{"formula": "rhombohedral IrAsS", "sg": "R3m", "xc": "r2SCAN+D4", "shear modulus [GPa]": 64, "modulus of elasticity in tension [GPa]": 167}
{"formula": "trigonal NaGaTe2", "sg": "P3m1", "xc": "r2SCAN+rVV10", "shear modulus [GPa]": 7, "modulus of elasticity in tension [GPa]": 19}
{"formula": "tetragonal Ti2Co2SnTe", "sg": "I-42d", "xc": "r2SCAN+rVV10", "shear modulus [GPa]": 82, "modulus of elasticity in tension [GPa]": 210}
{"formula": "monoclinic CsAlS2", "sg": "C2/c", "xc": "r²SCAN", "shear modulus [GPa]": 9, "modulus of elasticity in tension [GPa]": 22}
{"formula": "trigonal Ba2RuC18H18Cl6", "sg": "P-3", "xc": "r2SCAN+rVV10", "shear modulus [GPa]": 33, "modulus of elasticity in tension [GPa]": 80}
{"formula": "Co3BeSi4", "sg": "Immm", "xc": "r²SCAN", "shear modulus [GPa]": 88, "modulus of elasticity in tension [GPa]": 230}
{"formula": "InGaAsTe", "sg": "R3m", "xc": "r²SCAN", "shear modulus [GPa]": 28, "modulus of elasticity in tension [GPa]": 72}
{"formula": "monoclinic InAl4As5", "sg": "P2_1", "xc": "r2SCAN+rVV10", "shear modulus [GPa]": 40, "modulus of elasticity in tension [GPa]": 101}
{"formula": "tetragonal HfBeGa2", "sg": "P4/mmm", "xc": "GGA-PBEsol", "shear modulus [GPa]": 90, "modulus of elasticity in tension [GPa]": 218}
{"formula": "LiZn3", "sg": "P63/mmc", "xc": "r²SCAN", "shear modulus [GPa]": 47, "modulus of elasticity in tension [GPa]": 114}
{"formula": "Ca3SnTe4", "sg": "R-3m", "xc": "r2SCAN+rVV10", "shear modulus [GPa]": 27, "modulus of elasticity in tension [GPa]": 66}
{"formula": "rhombohedral GaSiCN", "sg": "R3m", "xc": "r²SCAN", "shear modulus [GPa]": 154, "modulus of elasticity in tension [GPa]": 372}
{"formula": "monoclinic Mn2HTe", "sg": "P2_1", "xc": "r²SCAN", "shear modulus [GPa]": 14, "modulus of elasticity in tension [GPa]": 34}
{"formula": "orthorhombic TlBa3In2O3", "sg": "Pmma", "xc": "r²SCAN", "shear modulus [GPa]": 19, "modulus of elasticity in tension [GPa]": 50}
{"formula": "monoclinic Li2CuTiO4", "sg": "C2/m", "xc": "r2SCAN+U", "shear modulus [GPa]": 49, "modulus of elasticity in tension [GPa]": 120}
{"formula": "orthorhombic BaLu2S4", "sg": "Pnma", "xc": "r²SCAN", "shear modulus [GPa]": 39, "modulus of elasticity in tension [GPa]": 98}
{"formula": "rhombohedral Rb2Na2Se", "sg": "R-3m", "xc": "r²SCAN", "shear modulus [GPa]": 3, "modulus of elasticity in tension [GPa]": 8}
{"formula": "cubic mercury(II) telluride", "sg": "F-43m", "xc": "r2SCAN+rVV10", "shear modulus [GPa]": 13, "modulus of elasticity in tension [GPa]": 36, "experiment": "shear modulus = 14.6 GPa (290 K, Hill average from single-crystal stiffnesses), Young's modulus = 39.4 GPa (290 K, Hill average from single-crystal stiffnesses)"}
{"formula": "tetragonal Si2OS3", "sg": "P-4n2", "xc": "r2SCAN+rVV10", "shear modulus [GPa]": 23, "modulus of elasticity in tension [GPa]": 52}
{"formula": "rhombohedral Tl3MoF6", "sg": "R-3", "xc": "r2SCAN+U", "shear modulus [GPa]": 8, "modulus of elasticity in tension [GPa]": 21}
{"formula": "tetragonal MgZn5As4", "sg": "I4_1cd", "xc": "r2SCAN+rVV10", "shear modulus [GPa]": 31, "modulus of elasticity in tension [GPa]": 79}
{"formula": "monoclinic Pt2VO6", "sg": "C2/m", "xc": "r2SCAN+U", "shear modulus [GPa]": 76, "modulus of elasticity in tension [GPa]": 202}
{"formula": "tetragonal Tc2GaAlSi2", "sg": "P4mm", "xc": "r²SCAN", "shear modulus [GPa]": 162, "modulus of elasticity in tension [GPa]": 385}
{"formula": "orthorhombic CaGdTiTaO7", "sg": "Imma", "xc": "r²SCAN", "shear modulus [GPa]": 107, "modulus of elasticity in tension [GPa]": 267}
{"formula": "orthorhombic InSe (indium(II) selenide)", "sg": "Pnnm", "xc": "r2SCAN+rVV10", "shear modulus [GPa]": 20, "modulus of elasticity in tension [GPa]": 50}
{"formula": "orthorhombic Ag2SiSeS2", "sg": "Cmc2_1", "xc": "r2SCAN+rVV10", "shear modulus [GPa]": 13, "modulus of elasticity in tension [GPa]": 37}
{"formula": "Ca2MoRe2O12", "sg": "C2/c", "xc": "r²SCAN", "shear modulus [GPa]": 25, "modulus of elasticity in tension [GPa]": 63}
{"formula": "monoclinic K2LiVO4", "sg": "P2_1/c", "xc": "r²SCAN", "shear modulus [GPa]": 11, "modulus of elasticity in tension [GPa]": 31}
{"formula": "MnCoP8", "sg": "P-1", "xc": "r²SCAN", "shear modulus [GPa]": 109, "modulus of elasticity in tension [GPa]": 248}
{"formula": "orthorhombic CaNbO3", "xc": "r2SCAN+rVV10", "shear modulus [GPa]": 82, "modulus of elasticity in tension [GPa]": 214}
{"formula": "rhombohedral SrCu2Si", "sg": "R-3m", "xc": "r²SCAN", "shear modulus [GPa]": 37, "modulus of elasticity in tension [GPa]": 95}
{"formula": "orthorhombic VSbO3", "sg": "Pnma", "xc": "r2SCAN+U", "shear modulus [GPa]": 72, "modulus of elasticity in tension [GPa]": 187}